First-principles data

At the r2SCAN+rVV10 level, the band of the O-H stretch of OH bonded to Si (one mode per cell) at the reacting site after the step O-SiMe3* + MoO2Cl2 → O-MoO2Cl* + SiMe3Cl (earlier: SiMe3(NMe2) binds at O-H and loses NMe2 as HNMe2) on (101)-oriented alpha-cristobalite SiO2 with 4.9 Q3 Si-OH surface sites per nm² (lateral cell size 1.6 nm²) (remark: not checked against measurements; the product may have lower forms) shows an infrared band strength per cell for out-of-plane polarisation of 42 km/mol.